{"formula": "CPt2Y6", "sg": "C2/m", "case": "(401)-oriented surface", "xc": "r2SCAN", "work function Φ [eV]": 3.16}
{"formula": "TbS2", "sg": "P4/nmm", "case": "(001) surface", "xc": "r2SCAN+rVV10", "work function Φ [eV]": 5.50}
{"formula": "Sc2Ti3Si4", "sg": "P21/c", "case": "(100) surface", "xc": "r2SCAN", "work function Φ [eV]": 4.79}
{"formula": "LaZn5", "sg": "P6/mmm", "case": "(20-21)-oriented surface", "xc": "r2SCAN", "work function Φ [eV]": 3.60}